Computed values

## aqueous conversion of [WF4(H2O)2] (octahedral, triplet) to [WF4(H2O)2] (octahedral, singlet)
ωB97M-V/SMD//B3LYP-D4 with no outer waters results
remark: not checked against measurements
standard Gibbs energy change at 25 °C: 58.4 kJ/mol

## the gas-phase oxidative addition Rh(acac)(CO) + GeH4 → RhH(GeH3)(acac)(CO), acac: acetylacetonate
ωB97X-D3(BJ) results
r(Ge···H) in the product (cleaved bond): 2.05 Å
residual Ge···H Mayer bond order in the product after cleavage of that bond: 0.20
length of the new rhodium–germanium bond in the reaction product: 2.37 Å
Mayer bond order of the new Rh-Ge bond in the product: 0.86
length of the new rhodium–hydrogen bond in the reaction product: 1.56 Å
Mayer bond order of the new Rh-H bond in the product: 0.76

## single Ag adatom on Cl-terminated Si(111) (one Cl per surface Si atom)
HSE06+D3(BJ)//r2SCAN+rVV10 results
remark: the same calculation in r2SCAN+rVV10 missed its lab check on metal adatoms; the program warned about an electronic state
ΔE_ads from the free atom (negative = exothermic): -0.980 eV

## SiH2Cl2 on Mo3Si(110) with Si termination and an Cl precoverage of 8.9 per nm², slab area 1.35 × 10⁻¹⁴ cm² per cell
RPBE//rev-vdW-DF2 results
remark: the same calculation in rev-vdW-DF2 missed its lab check on clean surfaces; it may split as it lands; an adsorbed state may be short-lived; it binds differently on the clean surface
coverage-induced change in adsorption energy from the clean surface (positive if weaker): 0.88 eV

## wurtzite beryllium oxide (No. 186), vacant O site (VO), total magnetic moment 1 μB for q = +1 and 0 μB for q = 0
r2SCAN meta-GGA results
remark: such values missed their lab check
E(q = +1, R_eq of q = 0) − E(q = +1, R_eq of q = +1): 1.83 eV
S (q = +1, from the q = 0 geometry): 22
ħω_eff, charge state q = +1, along the +1/0 configuration coordinate: 74 meV
E(q = 0, R_eq of q = +1) − E(q = 0, R_eq of q = 0): 1.79 eV
S (q = 0, from the q = +1 geometry): 20
ħω_eff, charge state q = 0, along the +1/0 configuration coordinate: 81 meV

## amorphous InZnO_x (In/Zn = 2/1), O atom (bonded to 4 In; 3.46 Å from the defect) at interstitial H (charge +1; as a hydroxyl; nearest metals In at 2.6 Å, In at 2.6 Å, In at 2.7 Å, Zn at 2.8 Å and Zn at 2.9 Å)
HSE06 on r2SCAN geometries results
remark: such values missed their lab check; a learned potential made the glass
C_Q(¹⁷O): 3.71 MHz

## amorphous Ga-Zn oxide (Ga:Zn = 1:2), O atom (neighbours Ga at 1.89 Å (which has 3 O), Zn at 1.91 Å (4 O), Zn at 2.01 Å (4 O); 3.41 Å from the defect) at an O vacancy holding one H (charge -1; as H on metal; the missing O was bonded to 1 Ga and 3 Zn; nearest metals Ga at 1.7 Å, Zn at 1.9 Å, Zn at 2.1 Å, Zn at 2.3 Å and Ga at 3.5 Å)
LAK on r2SCAN geometries results
remark: such values missed their lab check; a learned potential made the glass; metals trap two of the electrons, and in HSE06 such forms are almost never as stable as charge +1
C_Q(¹⁷O): 3.98 MHz
EFG tensor asymmetry: 0.80

## zincblende gallium phosphide (No. 216), native P interstitial (P_i), charge state 0, Cs symmetry
r2SCAN meta-GGA results
d(P–P) at the defect (64-site cell, 1 k-point): 2.107 Å
total spin magnetic moment: 1 μB